compound, case, theory, remark, result
"1,3-cyclohexadiene on the Mo(110) surface with 1.8 CH2CHCHCH2/nm² preadsorbed", "1.12 nm² cell, chd: 1,3-cyclohexadiene", rev-vdW-DF2, this method missed its lab check on clean surfaces; the layer has a lower arrangement that the search missed, adsorption energy ΔE_ads (exothermic negative) -2.40 eV; weakening of adsorption relative to the clean surface (positive if weaker) 0.27 eV
BCl3 on AlN(10-10) capped by one F per surface Al and one H per surface N, associative (non-dissociative) adsorption at 1.08 nm⁻², HSE06-D3//r2SCAN+rVV10, "not checked against measurements; at best metastable, as a reacted form is lower in r2SCAN+rVV10", adsorbate binding energy E_b (more negative = stronger binding) -0.51 eV
"AlMe2(OiPr) adsorbed on bare θ-TaN(0001), ending in Ta", associative (non-dissociative) adsorption at 1.12 nm⁻², vdW-DF2, "the same calculation in r2SCAN+rVV10 missed its lab check; counts from the monomer, though the vapour can be largely dimers; the surface is metastable, as it has a lower form; at best metastable, as a reacted form is lower in r2SCAN+rVV10", adsorbate binding energy E_b (more negative = stronger binding) -2.10 eV
(CH3)2NNH2 adsorbed on the (111) surface of Rh precovered with 2.5 Me-amd per nm², "1.57 nm² cell, Me-amd: N,N'-dimethylacetamidinate", optB88-vdW//rev-vdW-DF2, the same calculation in rev-vdW-DF2 missed its lab check on clean surfaces, adsorption energy ΔE_ads (exothermic negative) -1.12 eV
HCOOH adsorbed on Ir(111) precovered with 1.9 acac per nm², "1.61 nm² cell, acac: acetylacetonate", rev-vdW-DF2, this method missed its lab check on clean surfaces, adsorption energy ΔE_ads (exothermic negative) -0.75 eV
adsorbed Si(CH3)3(OC(CH3)(CHC(CH3)(O))) on platinum (111), -, r2SCAN+rVV10//rev-vdW-DF2, the same calculation in rev-vdW-DF2 missed its lab check, "adsorption energy ΔE_ads (exothermic negative) -2.32 eV; formation energy ΔE_f with respect to gaseous CH4, H2O, SiH4 and H2 4.13 eV"
SiH2Cl2 adsorbed on Ni/Si-terminated NiSi(111) precovered with 1.3 iPr-amd per nm², "1.54 nm² cell, iPr-amd: N,N'-diisopropylacetamidinate", r2SCAN+rVV10//rev-vdW-DF2, the same calculation in rev-vdW-DF2 missed its lab check on clean surfaces, adsorption energy ΔE_ads (exothermic negative) -0.55 eV
Al(N(CH3)2)3 adsorbed on Al/Sc-terminated Al3Sc(111) precovered with 10.3 Sc per nm², slab cell with a surface area of 2.03 nm², rev-vdW-DF2, this method missed its lab check on clean surfaces; the surface itself rearranges, adsorption energy ΔE_ads (exothermic negative) -3.81 eV; weakening of adsorption relative to the clean surface (positive if weaker) -1.77 eV
EtOH adsorbed on bare 4H-SiC(11-20), "coverage 0.93 per nm², intact", r2SCAN+rVV10, "this method missed its lab check; at best metastable, as a reacted form is lower in r2SCAN+rVV10", adsorbate binding energy E_b (more negative = stronger binding) -1.85 eV
SiMe3(NMe2) adsorbed on β-Si3N4(0001) with 6.0 Cl and 6.0 NH per nm², associative (non-dissociative) adsorption at 0.67 nm⁻², RPBE-D3//r2SCAN+rVV10, not checked against measurements, adsorbate binding energy E_b (more negative = stronger binding) -0.41 eV
"adsorbed SiCl2 on CoSi(100) (mixed Co/Si termination, O precoverage 10.2 nm⁻²)", slab cell with a surface area of 1.17 nm², optB88-vdW//rev-vdW-DF2, the same calculation in rev-vdW-DF2 missed its lab check on clean surfaces; the surface itself rearranges; the layer rearranges into a lower form than its reference; may include a further rebuilding of the surface, adsorption energy ΔE_ads (exothermic negative) -2.28 eV; weakening of adsorption relative to the clean surface (positive if weaker) 0.01 eV
AlCpI2 adsorbed on Al/Cu-terminated η2-CuAl(001) (axes b < c < a), -, RPBE//rev-vdW-DF2, "the same calculation in rev-vdW-DF2 missed its lab check; an adsorbate's ring lies on the surface, and has nearly left its metal", "adsorption energy ΔE_ads (exothermic negative) -1.03 eV; formation energy referenced to solid Al and gas-phase CH4, HI and H2 3.59 eV"
SiCl4 adsorbed on the CO-precovered Si-terminated Mo3Si(110) surface (3.0 CO/nm²), slab cell with a surface area of 1.35 nm², RPBE//rev-vdW-DF2, the same calculation in rev-vdW-DF2 missed its lab check on clean surfaces, adsorption energy ΔE_ads (exothermic negative) 0.33 eV; weakening of adsorption relative to the clean surface (positive if weaker) 0.03 eV
OH on GaN(0001) where there are three Cl to every four outermost Ga atoms, associative (non-dissociative) adsorption at 0.95 nm⁻², rev-vdW-DF2//r2SCAN+rVV10, "not checked against measurements; the slab has an unscreened polarization field; at best metastable, as a reacted form is lower in r2SCAN+rVV10", adsorbate binding energy E_b (more negative = stronger binding) -1.72 eV
"SiH2(NEt2)2 adsorbed on Si0.5Ge0.5(100), with OH on each dimer's Si and H on its Ge, on alternate sides of the row", "coverage 0.41 per nm², intact", ωB97M-V//r2SCAN+rVV10, not checked against measurements; one random arrangement of the alloy, adsorbate binding energy E_b (more negative = stronger binding) -0.90 eV
"acetic acid adsorbed on Si(111), with one F on each top Si atom", associative (non-dissociative) adsorption at 0.87 nm⁻², ωB97M-V//r2SCAN+rVV10, not checked against measurements; an idealized termination, adsorbate binding energy E_b (more negative = stronger binding) -0.68 eV